First-principles data

zircon-type hafnium silicate, Si_{Hf}–H_{i} pair, charge +2, spin 1/2, about C1 symmetry, nucleus: Hf with 8 O at 2.05 to 2.56 Å, 2.15 Å from the atom with the most spin by HSE06 (remark: the isotropic part lacks core polarization) → isotropic hyperfine coupling constant of ¹⁷⁷Hf -16.3 MHz, ¹⁷⁷Hf anisotropic hyperfine parameter b (A∥ = a + 2b) 0.59 MHz
m-hafnium oxide, Ta_{Hf}–Y_{Hf} pair, charge -1, spin 1/2, about C1 symmetry, nucleus: Hf with 7 O at 2.01 to 2.28 Å, 3.4 Å from the atom with the most spin by r2SCAN on HSE06 geometries (remark: hardly checked against measurements for such a metal; the isotropic part lacks core polarization) → isotropic hyperfine coupling constant of ¹⁷⁷Hf 2.51 MHz, ¹⁷⁷Hf anisotropic hyperfine parameter b (A∥ = a + 2b) 0.57 MHz
HfZrO4 in Pc, N on O's site next to N on O's site, polar orthorhombic phase, Hf and Zr in alternate (001) planes, charge -1, spin 1/2, on the O site with 2 Hf and 1 Zr at a mean 2.11 Å and the O site with 2 Hf and 2 Zr at a mean 2.19 Å, about C1 symmetry, nucleus: Hf with 6 O at 2.04 to 2.25 Å and 1 N at 2.17 Å, 2.17 Å from the atom with the most spin by r2SCAN on HSE06 geometries (remark: this charge is never the stable one; the isotropic part lacks core polarization) → isotropic hyperfine coupling constant of ¹⁷⁷Hf -20.8 MHz, ¹⁷⁷Hf anisotropic hyperfine parameter b (A∥ = a + 2b) -0.68 MHz
α-Al2O3 in R-3c, Hf on Al's site next to a vacancy of O, charge -1, spin 1, about C1 symmetry, nucleus: Hf with 5 O at 2.09 to 2.40 Å, part of the defect and with the most spin by DD-PBE0 on HSE06 geometries (remark: hardly checked against measurements for such a metal; the ground state is unsure; the orbital term is left out, and may be large; the isotropic part lacks core polarization) → isotropic hyperfine coupling constant of ¹⁷⁷Hf 10.7 MHz, ¹⁷⁷Hf anisotropic hyperfine parameter b (A∥ = a + 2b) 1.39 MHz